interstitial F at the metastable form of the coincidence interface of Si-terminated NiSi2(111) with O-terminated α-quartz SiO2(0001), one solute atom per 0.88 nm², matched at 7:4 surface cells, rotated by 19.1°, SiO2 strained by 2.4% and 2.4%; r2SCAN meta-GGA (remark: not checked against measurements; an idealized interface, with no sites tried inside the SiO2; the partner has distorted; the clean interface may be only metastable; the fracture surfaces are metastable; the conductor would break within itself first; the bare oxygen-rich face may have a lower form); ΔE_FS of an interstitial solute, bulk NiSi2 site to NiSi2 fracture surface (negative if bound): -4.28 eV